{"compound": "O₆Si₂Ti", "space_group": "C222, No. 21", "system": "at 2 GPa", "method": "PBEsol", "hole effective mass m_h* harmonically averaged over directions [m_e]": 2.021}